{"formula": "glassy AlSiOxNy (Al:Si = 52:48, O:N = 76:24)", "xc": "r2SCAN with HSE06's shift", "remark": "a learned potential made the glass", "calculated Tauc gap [eV]": 5.535, "refractive index at 633 nm": 1.715}
{"formula": "glassy Al0.56Hf0.34Ti0.1O1.72", "xc": "r2SCAN with HSE06's shift", "remark": "a learned potential made the glass", "calculated Tauc gap [eV]": 4.461, "refractive index at 633 nm": 1.936}
{"formula": "glassy Si0.56B0.44O1.78", "xc": "r2SCAN with HSE06's shift", "remark": "a learned potential made the glass", "calculated Tauc gap [eV]": 8.100, "refractive index at 633 nm": 1.471}
{"formula": "glassy Zr0.58Ta0.36Ti0.06O2.18", "xc": "r2SCAN with HSE06's shift", "remark": "a learned potential made the glass", "calculated Tauc gap [eV]": 4.700, "refractive index at 633 nm": 2.152}
{"formula": "glassy Al0.48Ba0.24Si0.17Ca0.11O1.41", "xc": "r2SCAN with HSE06's shift", "remark": "a learned potential made the glass", "calculated Tauc gap [eV]": 5.678, "refractive index at 633 nm": 1.668}
{"formula": "glassy Zr0.62La0.38O1.81", "xc": "r2SCAN with HSE06's shift", "remark": "a learned potential made the glass", "calculated Tauc gap [eV]": 5.145, "refractive index at 633 nm": 2.118}
{"formula": "glassy Al0.54P0.24Si0.22O1.85", "xc": "r2SCAN with HSE06's shift", "remark": "a learned potential made the glass", "calculated Tauc gap [eV]": 6.617, "refractive index at 633 nm": 1.533}
{"formula": "glassy Ti0.55La0.21Hf0.14Si0.1O1.895", "xc": "r2SCAN with HSE06's shift", "remark": "a learned potential made the glass", "calculated Tauc gap [eV]": 4.399, "refractive index at 633 nm": 2.161}
{"formula": "glassy Ti0.53Ta0.27La0.2O2.035", "xc": "r2SCAN with HSE06's shift", "remark": "a learned potential made the glass", "calculated Tauc gap [eV]": 4.324, "refractive index at 633 nm": 2.216}
{"formula": "glassy Al0.38Nb0.11Te0.51O1.865", "xc": "r2SCAN with HSE06's shift", "remark": "a learned potential made the glass", "calculated Tauc gap [eV]": 3.808, "refractive index at 633 nm": 1.999}
{"formula": "glassy As0.18Sb0.27Se0.55", "xc": "r2SCAN with HSE06's shift", "remark": "a learned potential made the glass; this method failed a lab check: Tauc gap, between like materials", "calculated Tauc gap [eV]": 1.291}
{"formula": "glassy AlYSiOxNy (Al:Y:Si = 55:24:21, O:N = 56:44)", "xc": "r2SCAN with HSE06's shift", "remark": "a learned potential made the glass", "calculated Tauc gap [eV]": 4.373, "refractive index at 633 nm": 1.944}
{"formula": "glassy SiAlOxNy (Si:Al = 84:16, O:N = 90:10)", "xc": "r2SCAN with HSE06's shift", "remark": "a learned potential made the glass", "calculated Tauc gap [eV]": 6.385, "refractive index at 633 nm": 1.532}
{"formula": "glassy Ge0.5Se0.3Te0.2", "xc": "r2SCAN with HSE06's shift", "remark": "a learned potential made the glass; this method failed a lab check: Tauc gap, between like materials", "calculated Tauc gap [eV]": 0.646}
{"formula": "glassy SiBOxNy (Si:B = 90:10, O:N = 15:85)", "xc": "r2SCAN with HSE06's shift", "remark": "a learned potential made the glass", "calculated Tauc gap [eV]": 4.239, "refractive index at 633 nm": 1.971}
{"formula": "glassy As0.27Te0.49Se0.24", "xc": "r2SCAN with HSE06's shift", "remark": "a learned potential made the glass; this method failed a lab check: Tauc gap, between like materials", "calculated Tauc gap [eV]": 0.781}
{"formula": "glassy Hf0.51Ti0.27Al0.22O1.89", "xc": "r2SCAN with HSE06's shift", "remark": "a learned potential made the glass", "calculated Tauc gap [eV]": 4.286, "refractive index at 633 nm": 2.096}
{"formula": "glassy Ga0.21Si0.49Te0.3", "xc": "r2SCAN with HSE06's shift", "remark": "a learned potential made the glass; this method failed a lab check: Tauc gap, between like materials", "calculated Tauc gap [eV]": 0.931}
{"formula": "amorphous Al41Ta32La27 oxide", "xc": "r2SCAN with HSE06's shift", "remark": "a learned potential made the glass", "calculated Tauc gap [eV]": 5.224, "refractive index at 633 nm": 1.906}
{"formula": "glassy SiBOxNy (Si:B = 69:31, O:N = 66:34)", "xc": "r2SCAN with HSE06's shift", "remark": "a learned potential made the glass", "calculated Tauc gap [eV]": 5.824, "refractive index at 633 nm": 1.601}
{"formula": "glassy Hf0.58Ta0.28Zr0.09Al0.05O2.115", "xc": "r2SCAN with HSE06's shift", "remark": "a learned potential made the glass", "calculated Tauc gap [eV]": 4.928, "refractive index at 633 nm": 2.089}
{"formula": "glassy Sn0.06Ge0.3As0.05Te0.59", "xc": "r2SCAN with HSE06's shift", "remark": "a learned potential made the glass; this method failed a lab check: Tauc gap, between like materials", "calculated Tauc gap [eV]": 0.343}
{"formula": "glassy In0.14Ge0.22Se0.06S0.58", "xc": "r2SCAN with HSE06's shift", "remark": "a learned potential made the glass; this method failed a lab check: Tauc gap, between like materials", "calculated Tauc gap [eV]": 2.281}
{"formula": "glassy AlHfOxNy (Al:Hf = 57:43, O:N = 50:50)", "xc": "r2SCAN with HSE06's shift", "remark": "a learned potential made the glass", "calculated Tauc gap [eV]": 3.753, "refractive index at 633 nm": 2.185}
{"formula": "glassy SiAlOxNy (Si:Al = 64:36, O:N = 58:42)", "xc": "r2SCAN with HSE06's shift", "remark": "a learned potential made the glass", "calculated Tauc gap [eV]": 5.429, "refractive index at 633 nm": 1.779}
{"formula": "amorphous Al36Si28Ti22Y14 oxide", "xc": "r2SCAN with HSE06's shift", "remark": "a learned potential made the glass", "calculated Tauc gap [eV]": 4.466, "refractive index at 633 nm": 1.820}
{"formula": "glassy AlSiHfOxNy (Al:Si:Hf = 45:39:16, O:N = 57:43)", "xc": "r2SCAN with HSE06's shift", "remark": "a learned potential made the glass", "calculated Tauc gap [eV]": 4.427, "refractive index at 633 nm": 1.931}
{"formula": "glassy SiAlBOxNy (Si:Al:B = 51:37:12, O:N = 80:20)", "xc": "r2SCAN with HSE06's shift", "remark": "a learned potential made the glass", "calculated Tauc gap [eV]": 5.861, "refractive index at 633 nm": 1.652}
{"formula": "glassy In0.11Ge0.19Sb0.25Se0.45", "xc": "r2SCAN with HSE06's shift", "remark": "a learned potential made the glass; this method failed a lab check: Tauc gap, between like materials", "calculated Tauc gap [eV]": 0.689}
{"formula": "glassy Si0.59B0.31Ti0.1O1.845", "xc": "r2SCAN with HSE06's shift", "remark": "a learned potential made the glass", "calculated Tauc gap [eV]": 5.364, "refractive index at 633 nm": 1.501}
{"formula": "glassy Si0.16Sb0.16Se0.68", "xc": "r2SCAN with HSE06's shift", "remark": "a learned potential made the glass; this method failed a lab check: Tauc gap, between like materials", "calculated Tauc gap [eV]": 1.710}
{"formula": "glassy Ti0.3Si0.26Ta0.25Nb0.19O2.22", "xc": "r2SCAN with HSE06's shift", "remark": "a learned potential made the glass", "calculated Tauc gap [eV]": 4.361, "refractive index at 633 nm": 1.982}